| Compound | Symmetry | Case | Theory | Result | lab value |
|---|---|---|---|---|---|
| CdIn2SnP4 | I-4 | temperature: 300 | DFT (r2SCAN) | r2SCAN BTE lattice thermal conductivity along c at room temperature 25.03 W/mK | - |
| TaBO4 | I41/amd | temperature: 300 | DFT (r2SCAN) | r2SCAN BTE lattice thermal conductivity along c at room temperature 52.00 W/mK; lattice heat conductivity over linear thermal expansivity (λ_lat/α) at room temperature with the r2SCAN functional 15.03 MW/m | - |
| Ba4ZrAs4 | P21/c | temperature: 300 | DFT (r2SCAN) | r2SCAN BTE lattice thermal conductivity along c at room temperature 0.55 W/mK | - |
| ZnO | F-43m | temperature: 300 | DFT (r2SCAN) | r2SCAN BTE lattice thermal conductivity along c at room temperature 52.95 W/mK | ZnO (P63mc): thermal conductivity 54 W/(m K) (single crystal, along c, 300 K) |
| Cu3In9Se14 | P1 | temperature: 300 | DFT (r2SCAN) | r2SCAN BTE lattice thermal conductivity along c at room temperature 1.60 W/mK | - |
| Cu2GaAlO4 | R-3m | temperature: 300 | DFT (r2SCAN) | r2SCAN BTE lattice thermal conductivity along c at room temperature 63.66 W/mK | - |
| ordered Mg0.75Zn0.25O | Pm-3m | temperature: 300 | DFT (r2SCAN) | r2SCAN BTE lattice thermal conductivity along c at room temperature 22.72 W/mK | - |
| InSiAsO6 | P2/m | temperature: 300 | DFT (r2SCAN) | r2SCAN BTE lattice thermal conductivity along c at room temperature 17.47 W/mK | - |
| CdZnSbAs | P212121 | temperature: 300 | DFT (r2SCAN) | r2SCAN BTE lattice thermal conductivity along c at room temperature 1.82 W/mK | - |
| TcAlGe | I4mm | temperature: 300 | DFT (r2SCAN) | r2SCAN BTE lattice thermal conductivity along c at room temperature 15.11 W/mK; r2SCAN isotope effect P = (κ_pure − κ_nat)/κ_nat on the lattice thermal conductivity at room temperature 5.4 % | - |
| ordered Ga0.2Al0.8As | P3m1 | temperature: 300 | DFT (r2SCAN) | r2SCAN BTE lattice thermal conductivity along c at room temperature 29.08 W/mK | - |
| RuC | F-43m | temperature: 300 | DFT (r2SCAN) | r2SCAN BTE lattice thermal conductivity along c at room temperature 133.99 W/mK; r2SCAN isotope effect P = (κ_pure − κ_nat)/κ_nat on the lattice thermal conductivity at room temperature 26.7 % | - |
| PbZnTe2 | R3m | temperature: 300 | r2SCAN+rVV10 | r2SCAN BTE lattice thermal conductivity along c at room temperature 1.16 W/mK | - |
| Be4WO7 | F-43m | temperature: 300 | DFT (r2SCAN) | r2SCAN BTE lattice thermal conductivity along c at room temperature 43.21 W/mK | - |
| AuAsTe | C2/c | temperature: 300 | r2SCAN+rVV10 | r2SCAN BTE lattice thermal conductivity along c at room temperature 4.59 W/mK | - |
| ZnAlAsS | R3m | temperature: 300 | DFT (r2SCAN) | r2SCAN BTE lattice thermal conductivity along c at room temperature 17.17 W/mK | - |